| formula | space group | system | theory | result |
|---|---|---|---|---|
| ordered W0.5Mo0.5C | P-6m2, No. 187 | partner: Ni(001) | r²SCAN | r²SCAN adhesion energy per unit area on nickel (001) 4.71 J m⁻² |
| hexagonal Mg (0001)/B2 YAg (111) interface | - | - | r²SCAN+rVV10 | ideal work of separation (W_sep) 1.67 J m⁻²; d_min (film–substrate) 2.62 Å; work function of Mg minus that of YAg 0.449 eV |